Computed values

crystal & method & length of the Mo–H bond in the adsorbed state [Å] & longest C-H bond length in the adsorbate [Å] & C–C bond length in the adsorbate [Å] & length of the Mo–Cl bond in the adsorbed state [Å] & longest Mo-O bond length in the adsorbate [Å] \\
\hline
MoO2(C2H4)Cl adsorbed on Mo(110) & rev-vdW-DF2 & 2.00 & 1.16 & 1.49 & 2.63 & 2.17 \\